Within r2SCAN on HSE06 geometries, a tin-for-zirconium substitution (Sn_Zr) in monoclinic zirconium oxide (charge +1, spin 1/2, about C1 symmetry, nucleus: Zr with 7 O at 2.04 to 2.25 Å, 2.22 Å from the atom with the most spin) is found to have a ⁹¹Zr nuclear quadrupole coupling constant (NQCC) of -14.4 MHz and a ∫(ρ↑ − ρ↓) dV over the atom's Voronoi cell of -0.013 electrons.

A defect pair of an oxygen vacancy and a hafnium vacancy (V_O–V_Hf) in hafnium zirconate (HfZrO4) [Pc] (polar orthorhombic phase, Hf and Zr in alternate (001) planes, charge -1, spin 1/2, on the O site with 2 Hf and 1 Zr at a mean 2.11 Å, about C1 symmetry, nucleus: Zr with 7 O at 2.04 to 2.29 Å, 2.1 Å from the atom with the most spin) was studied in PBEsol on HSE06 geometries (remark: this charge is never the stable one), where its ⁹¹Zr nuclear quadrupole coupling constant (NQCC) equals -26.2 MHz and its ∫(ρ↑ − ρ↓) dV over the atom's Voronoi cell equals -0.012 electrons.

Within HSE, interstitial Zr in diamond cubic Si [Fd-3m] (charge +2, spin 1, about C3v symmetry, nucleus: Zr with 10 Si at 2.52 to 2.85 Å, part of the defect and with the most spin) (remark: not checked against measurements) is found to have a ⁹¹Zr nuclear quadrupole coupling constant (NQCC) of -11.9 MHz and an EFG asymmetry (Vxx − Vyy)/Vzz of 0.00.

Within DD-PBE0 on HSE06 geometries, a zirconium vacancy (V_Zr) in zircon-type ZrSiO4 (charge -3, spin 1/2, about Cs symmetry, nucleus: Zr with 8 O at 1.97 to 2.38 Å, 2.37 Å from the atom with the most spin) (remark: this charge is never the stable one; the state is in doubt) is found to have a ⁹¹Zr nuclear quadrupole coupling constant (NQCC) of -45.7 MHz and a ∫(ρ↑ − ρ↓) dV over the atom's Voronoi cell of -0.009 electrons.

Within r2SCAN on HSE06 geometries, a zirconium-for-aluminum substitution (Zr_Al) in alpha-aluminium oxide (charge -1, spin 1, about C3 symmetry, nucleus: Zr with 6 O at 2.12 to 2.23 Å, part of the defect and with the most spin) (remark: not checked against measurements) is found to have a ⁹¹Zr nuclear quadrupole coupling constant (NQCC) of -62.5 MHz.